First-principles data

| formula | space group | case | theory | remark | result |
|---|---|---|---|---|---|
| Cd3ZnSTe3 | R3m | -1.5% biaxial strain in the (11-20) plane | HSE06 | - | lattice strain Δd/d_0 of the (11-20) planes 1.327 % |
| YScAs2O8 | I-4m2 | - | LDA | doubtful: it includes the strain energy of another functional's geometry | E_form -2.59 eV per atom |